GGA-PBEsol gives wurtzite ZnO doped with Sn (2.08% of cation sites), charge-compensated by cation vacancies (2.08% of cation sites) (stress-free, single Zn$_{46}$SnO$_{48}$ special quasirandom structure, collective polarization reversal through the hexagonal-BN-like intermediate) (remark: not checked against measurements) a switching barrier of 91.2 meV per formula unit, an energy of the reversed state relative to the start, with the dopants left in place of 0.0 meV per formula unit and a spontaneous polarization (half the charge switched along c) of 81.2 μC/cm².
GGA-PBEsol predicts that Hf$_{0.5}$Zr$_{0.5}$O$_2$ (orthorhombic, Pca21, polar) with 1.56% of the anions replaced by Se (zero stress, one Hf$_{16}$Zr$_{16}$O$_{63}$Se SQS supercell, best unconstrained minimum-energy path found for switching 32 f.u.) (remark: not checked against measurements) has a switching barrier of 43.4 meV per formula unit.
HSE06 on r²SCAN+rVV10 geometries predicts that Er-substituted polar orthorhombic HfO$_2$ with Er on 6.25% of cation sites and 1.56% of the O sites vacant to compensate it ((111) film, in-plane biaxial strain 0%, a single quasi-random Hf$_{30}$Er$_2$O$_{63}$ configuration, best (lowest) unconstrained path found for reversing P in 32 f.u.) (remark: not checked against measurements) has a switching barrier of 44.3 meV per formula unit.
GGA-PBEsol gives La-substituted polar orthorhombic HfO$_2$ with La on 6.25% of cation sites and 1.56% of the O sites vacant to compensate it (uniform switching through the tetragonal structure, (111) film, ε$_{biax}$ = +1%, one quasirandom Hf$_{30}$La$_2$O$_{63}$ cell) (remark: not checked against measurements) a switching barrier of 70.5 meV per formula unit, an energy of the reversed state relative to the start, with the dopants left in place of 37.5 meV per formula unit and a spontaneous polarization (half the charge switched along c) of 46.0 μC/cm².
DFT-LDA predicts that polar orthorhombic (Pca21) Hf0.75Zr0.25O2 with La on 6.25% of the cation sites and compensating vacancies on 1.56% of the O sites (stress-free, one quasi-random Hf23Zr7La2O63 cell, lowest unconstrained path found for polarization reversal in 32 formula units) (remark: not checked against measurements) has a switching barrier of 40.8 meV per formula unit.
r²SCAN gives Gd- and F-doped o-HfO$_2$ (Pca2₁), Gd on 6.25% of cation sites and F on 3.12% of anion sites (fully relaxed, one Hf$_{30}$Gd$_2$O$_{62}$F$_2$ SQS, uniform shift-across (SA) switching path through Pbcm, O passing through the cation planes) (remark: not checked against measurements) a switching barrier of 180.9 meV per formula unit, an energy of the reversed state relative to the start, with the dopants left in place of 6.8 meV per formula unit and a spontaneous polarization (half the charge switched along c) of 68.1 μC/cm².
r²SCAN gives Tb-substituted polar orthorhombic HfO$_2$ with Tb on 12.5% of cation sites and 3.12% of the O sites vacant to compensate it (fully relaxed at zero stress, one Hf$_{28}$Tb$_4$O$_{62}$ special quasirandom structure, uniform switching path that exchanges the polar and spacer layers) (remark: not checked against measurements) a switching barrier of 49.6 meV per formula unit, an energy of the reversed state relative to the start, with the dopants left in place of 42.1 meV per formula unit and a spontaneous polarization (half the charge switched along c) of 41.3 μC/cm².
HSE06 on r²SCAN+rVV10 geometries predicts that Ca-substituted polar orthorhombic Hf$_{0.5}$Zr$_{0.5}$O$_2$ with Ca on 6.25% of cation sites and 3.12% of the O sites vacant to compensate it (uniform switching with polar-spacer interchange, (111) film, ε$_{biax}$ = -2%, one quasirandom Hf$_{15}$Zr$_{15}$Ca$_2$O$_{62}$ cell) (remark: not checked against measurements) has a switching barrier of 57.1 meV per formula unit.
GGA-PBEsol predicts that polar orthorhombic (Pca21) Hf0.5Zr0.5O2 with Zn on 3.12% of the cation sites and compensating vacancies on 1.56% of the O sites ((111) film at +2% biaxial strain, one quasi-random Zr16Hf15ZnO63 cell, uniform polarization reversal with oxygen crossing the cation planes, through Pbcm) (remark: not checked against measurements) has a switching barrier of 152.6 meV per formula unit, an energy of the reversed state relative to the start, with the dopants left in place of -2.3 meV per formula unit and a spontaneous polarization (half the charge switched along c) of 69.9 μC/cm².
GGA-PBEsol gives Cr-substituted polar orthorhombic HfO$_2$ with Cr on 12.5% of cation sites and 3.12% of the O sites vacant to compensate it (fully relaxed at zero stress, one Hf$_{28}$Cr$_4$O$_{62}$ special quasirandom structure, uniform switching path that exchanges the polar and spacer layers) (remark: not checked against measurements; another path to the same state is lower) a switching barrier of 107.2 meV per formula unit.
HSE06 on r²SCAN+rVV10 geometries predicts that polar orthorhombic (Pca21) Hf0.5Zr0.5O2 ((011) film at 0% biaxial strain, one quasi-random Hf16Zr16O64 cell, uniform polarization reversal through the tetragonal structure) (remark: not checked against measurements) has a switching barrier of 61.0 meV per formula unit.
r²SCAN predicts that wurtzite ZnO with 16.7% Ca on the cation sublattice (stress-free, single Zn$_{40}$Ca$_8$O$_{48}$ special quasirandom structure, collective polarization reversal through the hexagonal-BN-like intermediate) (remark: not checked against measurements) has a switching barrier of 92.2 meV per formula unit, an energy of the reversed state relative to the start, with the dopants left in place of 0.7 meV per formula unit and a spontaneous polarization (half the charge switched along c) of 75.6 μC/cm².
DFT-LDA gives wurtzite ZnO with 8.33% Be on the cation sublattice ((0001) film, in-plane biaxial strain -2%, a single quasi-random Zn$_{44}$Be$_4$O$_{48}$ configuration, best (lowest) unconstrained path found for reversing P in 48 f.u.) (remark: not checked against measurements) a switching barrier of 71.3 meV per formula unit.
r²SCAN gives wurtzite BeO with 50% Zn on the cation sublattice (zero stress, one Be$_{24}$Zn$_{24}$O$_{48}$ SQS supercell, best unconstrained minimum-energy path found for switching 48 f.u.) (remark: not checked against measurements) a switching barrier of 52.4 meV per formula unit.
HSE06 on r²SCAN+rVV10 geometries predicts that Li and P co-doped wurtzite GaN (4.17% and 4.17% of cation sites, respectively) (zero stress, one Ga$_{44}$Li$_2$P$_2$N$_{48}$ SQS supercell, best unconstrained minimum-energy path found for switching 48 f.u.) (remark: not checked against measurements) has a switching barrier of 107.3 meV per formula unit.
r²SCAN+rVV10 predicts that Mg and Hf co-doped wurtzite Al$_{0.67}$Sc$_{0.33}$N (4.17% and 4.17% of cation sites, respectively) (zero stress, one Al$_{28}$Sc$_{16}$Hf$_2$Mg$_2$N$_{48}$ SQS supercell, best unconstrained minimum-energy path found for switching 48 f.u.) (remark: not checked against measurements; its saddle is one of uniform reversal) has a switching barrier of 45.2 meV per formula unit.
GGA-PBEsol gives wurtzite Zn$_{0.67}$Mg$_{0.33}$O doped with Ge (4.17% of cation sites), charge-compensated by cation vacancies (4.17% of cation sites) (zero stress, one Zn$_{28}$Mg$_{16}$Ge$_2$O$_{48}$ SQS supercell, best unconstrained minimum-energy path found for switching 48 f.u.) (remark: not checked against measurements) a switching barrier of 24.8 meV per formula unit.
r²SCAN+rVV10 predicts that phosphorus-substituted Al$_{0.75}$Sc$_{0.25}$N in the wurtzite structure at an anion-site concentration of 2.08% (zero stress, one Al$_{36}$Sc$_{12}$PN$_{47}$ SQS supercell, best unconstrained minimum-energy path found for switching 48 f.u.) (remark: not checked against measurements) has a switching barrier of 67.7 meV per formula unit.
r²SCAN predicts that polar orthorhombic (Pca21) Hf0.75Zr0.25O2 with Gd on 12.5% of the cation sites and compensating vacancies on 3.12% of the O sites (stress-free, one quasi-random Hf21Zr7Gd4O62 cell, uniform polarization reversal with oxygen crossing the cation planes, through Pbcm) (remark: not checked against measurements) has a switching barrier of 180.0 meV per formula unit, an energy of the reversed state relative to the start, with the dopants left in place of 25.1 meV per formula unit and a spontaneous polarization (half the charge switched along c) of 69.9 μC/cm².
HSE06 on r²SCAN+rVV10 geometries predicts that wurtzite GaN with 33.3% Lu on the cation sublattice ((0001) layer under equibiaxial strain of -2%, one Ga$_{32}$Lu$_{16}$N$_{48}$ special quasi-random cell, domain-wall-free polarity inversion through the h-BN-like layered structure) (remark: not checked against measurements) has a switching barrier of 447.0 meV per formula unit.
HSE06 on r²SCAN+rVV10 geometries gives Y-substituted polar orthorhombic Hf$_{0.25}$Zr$_{0.75}$O$_2$ with Y on 6.25% of cation sites and 1.56% of the O sites vacant to compensate it (fully relaxed, one Zr$_{23}$Hf$_7$Y$_2$O$_{63}$ SQS, uniform shift-across (SA) switching path through Pbcm, O passing through the cation planes) (remark: not checked against measurements) a switching barrier of 169.3 meV per formula unit.
r²SCAN gives polar orthorhombic (Pca21) HfO$_2$ with La on 3.12% of the cation sites and V on 3.12% of the cation sites (fully relaxed, one Hf$_{30}$LaVO$_{64}$ SQS, uniform switching through the tetragonal P4_2/nmc structure) (remark: not checked against measurements; the tetragonal structure is distorted) a switching barrier of 47.7 meV per formula unit, an energy of the reversed state relative to the start, with the dopants left in place of -9.7 meV per formula unit and a spontaneous polarization (half the charge switched along c) of 45.9 μC/cm².
r²SCAN+rVV10 predicts that Ca and Hf co-doped wurtzite AlN (8.33% and 8.33% of cation sites, respectively) ((0001) layer under equibiaxial strain of -2%, one Al$_{40}$Ca$_4$Hf$_4$N$_{48}$ special quasi-random cell, domain-wall-free polarity inversion through the h-BN-like layered structure) (remark: not checked against measurements) has a switching barrier of 513.6 meV per formula unit, an energy of the reversed state relative to the start, with the dopants left in place of 18.5 meV per formula unit and a spontaneous polarization (half the charge switched along c) of 133.4 μC/cm².
GGA-PBEsol gives Al-substituted polar orthorhombic ZrO$_2$ with Al on 12.5% of cation sites and 3.12% of the O sites vacant to compensate it ((111) film, in-plane biaxial strain +2%, a single quasi-random Zr$_{28}$Al$_4$O$_{62}$ configuration, best (lowest) unconstrained path found for reversing P in 32 f.u.) (remark: not checked against measurements; the polar phase is strongly distorted) a switching barrier of 56.5 meV per formula unit.
GGA-PBEsol predicts that N-substituted o-ZrO$_2$ (Pca2₁, polar) with N on 3.12% of anion sites and compensating vacancies on 1.56% of O sites (film normal (001), 0% biaxial strain, Zr$_{32}$O$_{61}$N$_2$ supercell, collective polarization reversal by polar-spacer layer role swap) (remark: not checked against measurements) has a switching barrier of 49.6 meV per formula unit, an energy of the reversed state relative to the start, with the dopants left in place of 34.2 meV per formula unit and a spontaneous polarization (half the charge switched along c) of 51.2 μC/cm².
r²SCAN gives polar orthorhombic (Pca21) ZrO$_2$ with La on 6.25% of the cation sites and Nb on 6.25% of the cation sites (uniform switching with polar-spacer interchange, (001) film, ε$_{biax}$ = -2%, one quasirandom Zr$_{28}$La$_2$Nb$_2$O$_{64}$ cell) (remark: not checked against measurements) a switching barrier of 28.8 meV per formula unit, an energy of the reversed state relative to the start, with the dopants left in place of -3.1 meV per formula unit and a spontaneous polarization (half the charge switched along c) of 56.3 μC/cm².
HSE06 on r²SCAN+rVV10 geometries gives Ca and Sn co-doped wurtzite AlN (8.33% and 8.33% of cation sites, respectively) (zero stress, one Al$_{40}$Ca$_4$Sn$_4$N$_{48}$ SQS supercell, best unconstrained minimum-energy path found for switching 48 f.u.) (remark: not checked against measurements) a switching barrier of 74.0 meV per formula unit.
r²SCAN+rVV10 predicts that wurtzite ZnO with 25% Ca on the cation sublattice ((0001) film, in-plane biaxial strain +3%, a single quasi-random Zn$_{36}$Ca$_{12}$O$_{48}$ configuration, best (lowest) unconstrained path found for reversing P in 48 f.u.) (remark: not checked against measurements) has a switching barrier of 28.8 meV per formula unit.
r²SCAN predicts that polar orthorhombic (Pca21) Hf0.5Zr0.5O2 with Y on 6.25% of the cation sites and Ta on 6.25% of the cation sites ((001) film at -2% biaxial strain, one quasi-random Hf14Zr14Y2Ta2O64 cell, uniform polarization reversal through the tetragonal structure) (remark: not checked against measurements) has a switching barrier of 53.8 meV per formula unit, an energy of the reversed state relative to the start, with the dopants left in place of -4.6 meV per formula unit and a spontaneous polarization (half the charge switched along c) of 57.6 μC/cm².
DFT-LDA predicts that polar orthorhombic (Pca21) Hf0.5Zr0.5O2 with Be on 3.12% of the cation sites and compensating vacancies on 1.56% of the O sites ((111) film at 0% biaxial strain, one quasi-random Zr16Hf15BeO63 cell, uniform polarization reversal with the polar and spacer layers swapping roles) (remark: not checked against measurements) has a switching barrier of 45.3 meV per formula unit, an energy of the reversed state relative to the start, with the dopants left in place of 6.4 meV per formula unit and a spontaneous polarization (half the charge switched along c) of 50.0 μC/cm².
r²SCAN gives polar orthorhombic (Pca21) ZrO$_2$ with Sc on 6.25% of the cation sites and Mo on 3.12% of the cation sites (zero stress, one Zr$_{29}$Sc$_2$MoO$_{64}$ SQS supercell, best unconstrained minimum-energy path found for switching 32 f.u.) (remark: not checked against measurements) a switching barrier of 26.9 meV per formula unit.
r²SCAN predicts that La-substituted polar orthorhombic ZrO$_2$ with La on 6.25% of cation sites and 1.56% of the O sites vacant to compensate it (uniform switching through the tetragonal structure, (111) film, ε$_{biax}$ = -1%, one quasirandom Zr$_{30}$La$_2$O$_{63}$ cell) (remark: not checked against measurements) has a switching barrier of 47.7 meV per formula unit, an energy of the reversed state relative to the start, with the dopants left in place of 42.1 meV per formula unit and a spontaneous polarization (half the charge switched along c) of 44.4 μC/cm².